Calculated properties

Calculations on Ge4Nb4TaZr (P4/m) with r²SCAN yield a volume of 17.0 Å³/atom.
With r2SCAN+D3(BJ), we obtain for Se8SnTi2Zr (P2) a volume of 24.1 Å³/atom.
Calculations on Rb2LiRhH6 (P-3m1) with HSE06 yield a volume of 15.3 Å³/atom.
With PET-MAD-S 1.6 (machine-learned potential), we obtain for GeMg2S2Te (Cm) a volume of 21.4 Å³/atom.
With PBEsol, we obtain for Al4NiPt2 (R-3m) a volume of 14.7 Å³/atom.
With PBEsol, we obtain for Co2NiPd3Ti6 (Cmmm) a volume of 13.9 Å³/atom.
With PBEsol, we obtain for K2O6OsRu (R-3m) (remark: doubtful) a volume of 11.6 Å³/atom.
With PBEsol, we obtain for Au2Cu3 (I4/mmm) a volume of 13.6 Å³/atom.
Calculations on Se2Te (R-3m) with LDA yield a volume of 25.9 Å³/atom.
Calculations on PdRh3 (P4/mmm) with r²SCAN yield a volume of 14.0 Å³/atom.
With r²SCAN, we obtain for CdCs4H2Sb2Zn (Pm) a volume of 37.7 Å³/atom.
Calculations on CGeY3 (Pm-3m) with PBEsol yield a volume of 21.6 Å³/atom.
Calculations on Al5As3PSb (Cm) with PBEsol yield a volume of 23.5 Å³/atom.
Calculations on N4NbTiZr2 (P4mm) with r²SCAN yield a volume of 11.2 Å³/atom.
With LDA, we obtain for GeMnS4 (C2/m) (remark: doubtful: it relaxed to a cell whose proportions differ from the given one's by over 8%) a volume of 16.8 Å³/atom.
Calculations on Ba4CdO4S4Zn3 (Cm) with SevenNet-0+D3(BJ) (machine-learned potential) yield a volume of 22.2 Å³/atom.